The reaction Al* + 3 F* + 2 pyridine(g) → Al vacancy + AlF3(py)2(g) (py = pyridine) at a top Al atom (originally bonded to 3 O and 3 F) on fluorinated α-Al2O3(0001) with 15.3×10¹⁴ F/cm² (surface unit cell of 1.37 nm²) was studied in rev-vdW-DF2//r2SCAN+rVV10 (remark: not checked against measurements), where its overall reaction energy per removed atom equals 1.41 eV. The reaction Hf* + 4 F* + 3 SiH4(g) → Hf vacancy + HfH3F(g) + 3 SiH3F(g) at a top Hf atom (originally bonded to 6 F) on HfF4 surface with (100) orientation (surface unit cell of 1.52 nm²) was studied in rev-vdW-DF2//r2SCAN+rVV10 (remark: r2SCAN+rVV10 missed its lab check on which materials etch), where its overall reaction energy per removed atom equals 6.21 eV. The reaction Al* + 3 F* + CH4(g) → AlF2(CH3)(g) + HF(g) at the added Al atom (originally bonded to 5 F) on α-AlF3 (01-12) surface with one additional AlF3 unit on it (surface unit cell of 1.92 nm²) was studied in ωB97M-V//r2SCAN+rVV10 (remark: r2SCAN+rVV10 missed its lab check on which materials etch), where its overall reaction energy per removed atom equals 5.01 eV. The reaction Sc* + 3 F* + SiCl4(g) → Sc vacancy + ScF2Cl(g) + SiFCl3(g) at a top Sc atom (originally bonded to 5 F) on 5-coordinated surface site of ScF3 (100) (surface unit cell of 1.62 nm²) was studied in r2SCAN+rVV10 (remark: this method missed its lab check on which materials etch; the vacancy's form may be peculiar to r2SCAN+rVV10), where its overall reaction energy per removed atom equals 4.97 eV. Within HSE06-D3(BJ)//r2SCAN+rVV10, the reaction Hf* + 4 F* + 2 NH3(g) → Hf vacancy + HfF2(NH2)2(g) + 2 HF(g) at a top Hf atom (originally bonded to already come out onto the surface, 6.3 Å from its site, and has 6 F) on fluorine-terminated m-HfO2(-111) with a F surface density of 18.3 nm⁻² (rebuilt surface geometry, in-plane cell area 1.31 nm²) (remark: r2SCAN+rVV10 missed its lab check on which materials etch; the surface has many rebuilt forms, and lower ones may exist; the surface is metastable, as it has a lower form) is found to have an overall reaction energy per removed atom of 4.90 eV. Within HSE06-D3(BJ)//r2SCAN+rVV10, the etch reaction LaF3(s) + 2 NMe3(g) → LaF3(NMe3)2(g) of LaF3 (bulk) in P-3c1 (remark: only r2SCAN+rVV10 has a lab check's verdict) is found to have an overall reaction energy per removed atom of 2.39 eV. The etch reaction CuCl2(s) + DME(g) → CuCl2(DME)(g) (DME = 1,2-dimethoxyethane) of bulk CuCl2 in C2/m was studied in rev-vdW-DF2//r2SCAN+rVV10 (remark: only r2SCAN+rVV10 has a lab check's verdict), where its overall reaction energy per removed atom equals 0.79 eV. Within rev-vdW-DF2//r2SCAN+rVV10, the reaction Hf* + 4 F* + 2 HI(g) → Hf vacancy + HfF2I2(g) + 2 HF(g) at a top Hf atom (originally bonded to 6 F) on amorphous HfF4 (1.39 nm² cell) (remark: r2SCAN+rVV10 missed its lab check on which materials etch; one site of one small amorphous model) is found to have an overall reaction energy per removed atom of 2.95 eV. The etch reaction NiCl2(s) + Hacac(g) → NiCl(acac)(g) + HCl(g) of bulk NiCl2 in R-3m was studied in HSE06-D3(BJ)//r2SCAN+rVV10 (remark: only r2SCAN+rVV10 has a lab check's verdict), where its overall reaction energy per removed atom equals 2.29 eV. The reaction Zr* + 4 F* + Hacac(g) → Zr vacancy + ZrF3(acac)(g) + HF(g) at a top Zr atom (originally bonded to 6 F) on amorphous ZrF4 (1.39 nm² cell) was studied in RPBE//r2SCAN+rVV10 (remark: r2SCAN+rVV10 missed its lab check on which materials etch; one site of one small amorphous model), where its overall reaction energy per removed atom equals 1.44 eV. The reaction Zn* + 2 Cl* + 2 CH4(g) → Zn vacancy + Zn(CH3)2(g) + 2 HCl(g) at a top Zn atom (originally bonded to 4 Cl) on ZnCl2(100) (δ polymorph) (surface unit cell of 1.82 nm²) was studied in RPBE//r2SCAN+rVV10 (remark: r2SCAN+rVV10 missed its lab check on which materials etch), where its overall reaction energy per removed atom equals 4.09 eV. The reaction Ga* + 3 F* + SiCl4(g) → Ga vacancy + GaF2Cl(g) + SiFCl3(g) at a top Ga atom (originally bonded to 6 F) on GaF3(01-12) at its sixfold site (2.01 nm² cell) was studied in ωB97M-V//r2SCAN+rVV10 (remark: r2SCAN+rVV10 missed its lab check on which materials etch), where its overall reaction energy per removed atom equals 3.44 eV. Within RPBE//r2SCAN+rVV10, the reaction Zn* + 2 F* + SiBr4(g) → Zn vacancy + ZnFBr(g) + SiFBr3(g) at a top Zn atom (originally bonded to 4 F and 1 O) on fluorinated wurtzite ZnO(10-10), with 11.9 F per nm² (1.34 nm² cell) (remark: r2SCAN+rVV10 missed its lab check on which materials etch; the surface is metastable, as it has a lower form) is found to have an overall reaction energy per removed atom of 0.16 eV. The reaction In* + 3 F* + 2 CH4(g) → In vacancy + InF(CH3)2(g) + 2 HF(g) at a top In atom (originally bonded to 3 O and 3 F) on bixbyite-structure In2O3(111) fluorinated to 3.4 F per nm² (surface unit cell of 1.78 nm²) was studied in r2SCAN+rVV10 (remark: this method missed its lab check on which materials etch), where its overall reaction energy per removed atom equals 8.01 eV. Within rev-vdW-DF2//r2SCAN+rVV10, the reaction Mn* + 2 Cl* + pyridine(g) → Mn vacancy + MnCl2(py)(g) (py = pyridine) at a top Mn atom (originally bonded to 5 Cl) on MnCl2 surface with (10-14) orientation (surface unit cell of 1.58 nm²) (remark: not checked against measurements) is found to have an overall reaction energy per removed atom of 1.14 eV.